SevenNet-0 (machine-learned potential) run on CsCl-type IrAl, Sb_Ir, 1 in 16 finished: substitution energy = 2.93 eV
PET-OMat-S+D3(BJ) (machine-learned potential) run on ordered CdS0.25Te0.75 (Pmm2), Al_Cd (next to 4 Te), 1 in 16 finished: substitution energy = 0.11 eV
r²SCAN run on In6PAs2Sb3 (P1), Sn_In (site 5 of 6), 1 in 12 (remark: doubtful) finished: substitution energy = 0.80 eV
GGA-PBEsol run on Ba2CoAgN (P4/mmm), Zn_Co, 1 in 6 (remark: doubtful: the cells may differ in a second way, such as a distortion that only some of them made, so their differences needn't come from the stated change) finished: substitution energy = 0.96 eV
HSE run on L10 VIr (P4/mmm), Pb substituting for Ir, 1 in 16 finished: substitution energy = 1.67 eV
HSE06+D3(BJ) run on 2H-TaSe2, Ru_Ta, 1 in 8 (remark: doubtful: it includes the strain energy of another functional's geometry) finished: substitution energy = 0.06 eV
r²SCAN run on SnGe11 (C2), Sb_Ge (site 4 of 6), 1 in 22 finished: substitution energy = 0.46 eV
PET-OMAD-S (machine-learned potential) run on Y3Zn2Ga4 (C2/m), Hf_Y (site 2 of 2), 1 in 9 finished: substitution energy = 0.77 eV
PET-MAD-S 1.6 (machine-learned potential) run on Ti6Al2N (P-3m1), Ga_Al, 1 in 6 finished: substitution energy = -0.12 eV
HSE run on TiNbV4 (F-43m), W_Nb, 1 in 4 finished: substitution energy = -0.45 eV
r²SCAN run on Ca5P8 (C2/m), La_Ca (site 1 of 3), 1 in 10 finished: substitution energy = 0.13 eV
vdW-DF-cx run on YPt2Ge (Pnma), Si_Ge, 1 in 8 (remark: doubtful: it includes the strain energy of another functional's geometry) finished: substitution energy = -0.69 eV
r2SCAN+SOC run on ordered Ga0.6Al0.4P (C2), Sb_P (site 3 of 3), 1 in 15 finished: substitution energy = 1.13 eV
r2SCAN+rVV10 run on Cs2Mn3Te4 (Ibam), As_Te, 1 in 16 (remark: not the ground state; doubtful: it includes the strain energy of another functional's geometry) finished: substitution energy = 1.36 eV
r²SCAN run on Ba2In2Bi2P (C2/m), Sn_Bi, 1 in 8 (remark: doubtful) finished: substitution energy = 0.25 eV
HSE run on As2Se3 (C2/m), Ru_As (6-fold site), 1 in 12 (remark: doubtful: it includes the strain energy of another functional's geometry) finished: substitution energy = -0.90 eV
TM run on Mg3Pb3P2TeO14 (P321), As_P, 1 in 4 (remark: doubtful: it includes the strain energy of another functional's geometry) finished: substitution energy = 3.83 eV
r2SCAN+SOC run on Zr2Sn (P63/mmc), Hf substituting for Zr (11-fold site), 1 in 24 (remark: doubtful: it includes the strain energy of another functional's geometry) finished: substitution energy = 0.31 eV
r²SCAN run on Sn5BiSb4 (Fmmm), As_Sn (next to 1 Bi and 5 Sb), 1 in 15 finished: substitution energy = 0.12 eV
r²SCAN run on ordered Cd0.2Zn0.8S0.8Se0.2 (I-4m2), P_Se, 1 in 5 (remark: doubtful) finished: substitution energy = 2.30 eV
LDA run on Ruddlesden-Popper Ba2SnO4 (I4/mmm), Br_O (next to 1 Sn), 1 in 20 (remark: doubtful: it includes the strain energy of another functional's geometry) finished: substitution energy = 3.77 eV
GGA-PBEsol run on Sc2TiSnN (P4/mmm), In substituting for Sc, 1 in 12 finished: substitution energy = 3.53 eV
GGA-PBEsol run on Ti2Co3Sn2 (R3m), Fe_Co (site 2 of 3), 1 in 12 finished: substitution energy = 0.25 eV
WC run on NbTi5C6 (P2/m), N_C (site 2 of 4), 1 in 24 (remark: doubtful: it includes the strain energy of another functional's geometry) finished: substitution energy = -2.53 eV